{"compound": "amorphous-phase TiSi2O6", "system": "reaction Ti-O + NH3 → Ti-NH2 + H-O of one molecule with one Ti-O bond, one bond chosen as representative, 1.79 Å long, coordination 5 O at the attacked Ti and 2 Ti at the leaving O, angle at that O 120°", "method": "r2SCAN+rVV10", "remark": "a learned potential made the glass; other bonds change too; the attacked bond doesn't fully break", "change in zero-point energy on reaction (from the free molecule and the empty glass) [eV]": 0.12}
{"compound": "hydrogenated a-Si containing 10 atomic percent hydrogen (represented by H12Si108)", "system": "reaction Si-Si + CH3OH → Si-OCH3 + H-Si of one molecule with one Si-Si bond, at one 2.45 Å bond picked for a low transition state, with the attacked Si bonded to 1 H and 3 Si, and the leaving Si to 4 Si at angles of 109°, 119° and 122° to the bond", "method": "r2SCAN+rVV10", "remark": "a learned potential made the glass; some cells of the glass have a lower form; includes a settling of the glass itself", "change in zero-point energy on reaction (from the free molecule and the empty glass) [eV]": -0.03}
{"compound": "amorphous InGaZnO4", "system": "reaction In-O + HF → In-F + H-O of one molecule with one In-O bond, at one 2.12 Å bond picked for a low transition state, with the attacked In bonded to 6 O, and the leaving O to 1 Zn and 2 In at angles of 116° and 138° to the bond", "method": "r2SCAN+rVV10", "remark": "a learned potential made the glass; other bonds change too; the molecule falls apart with no barrier; the attacked bond doesn't fully break", "change in zero-point energy on reaction (from the free molecule and the empty glass) [eV]": 0.11}
{"compound": "bare tetragonal W2N(001), of the β-Mo2N type", "system": "etch step *NH + HCl(g) → Cl (on 2 W) + *NH-H (HCl splitting its H-Cl bond; once the site has reacted with 1 HCl), 1.46 nm² cell", "method": "r2SCAN+rVV10", "remark": "the product is barely a minimum; the reference surface relaxed to a lower form; the surface is metastable, as it has a lower form", "ZPE correction to the reaction energy (separated reactants → product) [eV]": 0.12}